{"formula": "hcp palladium", "sg": "P63/mmc", "xc": "GFN1-xTB (tight binding)", "remark": "without LO-TO splitting", "highest-frequency Γ mode without LO–TO splitting [1/cm]": 182}
{"formula": "Ba2Hf2P3I3", "sg": "P-6m2", "xc": "PET-MAD-S 1.6 (machine-learned potential)", "frequency of the lowest Γ-point optical mode (negative values denote imaginary frequencies) [1/cm]": -62.66}
{"formula": "Cd3Zn3Se2Te4", "sg": "P3m1", "xc": "PBE", "formation energy from the elements [eV atom⁻¹]": -0.49}
{"formula": "ordered Ge0.5Si0.5O2", "sg": "Cmmm", "case": "-1% uniaxial strain parallel to [100]", "xc": "PBEsol", "frequency of the lowest Γ-point optical mode (negative values denote imaginary frequencies) [1/cm]": 178.3, "mean electronic dielectric constant ε_∞": 3.877}
{"formula": "GeSnO2", "sg": "P4/nmm", "xc": "r2SCAN+rVV10", "cell volume per atom [Å³/atom]": 15.4}
{"formula": "Cu3In2GaSe6", "sg": "P-4m2", "case": "+0.5% isotropic strain within the (001) plane", "xc": "revPBE+D3(BJ)", "cell volume per atom [Å³/atom]": 23.4}
{"formula": "Ba4SrZr5O15", "sg": "Cmmm", "xc": "r2SCAN+rVV10", "remark": "doubtful", "m_h* (harmonic average over directions) [mₑ]": 1.285}
{"formula": "ordered Cd0.5Zn0.5Se", "sg": "R3m", "case": "+1% isotropic strain within the (0001) plane", "xc": "Stillinger-Weber (force field)", "remark": "without LO-TO splitting", "highest-frequency Γ mode without LO–TO splitting [1/cm]": 314}
{"formula": "Mn2AuGa", "sg": "P4/mmm", "xc": "PBEsol", "unit cell dimension a [Å]": 3.236, "c lattice constant [Å]": 5.540, "mass density [g/cc]": 10.78, "average nearest-neighbor distance [Å]": 2.668}
{"formula": "rock-salt TlBr", "sg": "Fm-3m", "xc": "r2SCAN", "m_h* (harmonic average over directions) [mₑ]": 0.431, "measured": "TlBr (cubic, Pm-3m): hole mass = 0.7 m_e (polaron)"}
{"formula": "FePt5", "sg": "P-3m1", "xc": "SevenNet-l3i5 (machine-learned potential)", "frequency of the lowest Γ-point optical mode (negative values denote imaginary frequencies) [1/cm]": 32.97}
{"formula": "KLaHfSnO6", "sg": "P4mm", "case": "+2.4% isotropic strain within the (001) plane", "xc": "PBEsol", "strain perpendicular to the (001) plane [%]": -1.249}